Q: What does r2SCAN+rVV10 give for Ag2K3Te6 [I4/mmm]?
A: The mean atomic volume is 32.4 Å³ per atom.